With HISS, we obtain for a phosphorus–vacancy defect pair (P_Si–Vac_Si) in quartz (silicon dioxide) [No. 154] (net spin moment: 1 μB for charge -2, 0 μB for charge -3, metastable defect configuration for charge -3) (remark: one charge is never the lowest (negative U); an unsure charge correction; one vibration describes it poorly; such values missed their lab check) a Huang Rhys factor (charge -2, from the geometry of charge -3) of 60, an effective phonon energy (charge -2, along the -2/-3 configuration coordinate) of 21 meV, a Huang Rhys factor (charge -3, from the geometry of charge -2) of 84, an effective phonon energy (charge -3, along the -2/-3 configuration coordinate) of 20 meV, an emission width at 0 K (electron capture at charge -2) of 0.64 eV and an emission width at 0 K (hole capture at charge -3) of 0.50 eV.

Calculations on an O atom (bonded to 3 Ga; 3.69 Å from the defect) at an O vacancy holding one H (charge -1; as H on metal; the missing O was bonded to 1 In and 2 Ga; nearest metals Ga at 1.3 Å, Ga at 2.0 Å, In at 2.2 Å, Ga at 3.5 Å and Ga at 3.6 Å) in In-Ga-O in the amorphous phase (In:Ga at. ratio 1:5) with LAK on r2SCAN geometries (remark: such values missed their lab check; a learned potential made the glass; metals trap two of the electrons, and in HSE06 such forms are almost never as stable as charge +1) yield a quadrupole coupling C_Q of ¹⁷O of 4.31 MHz.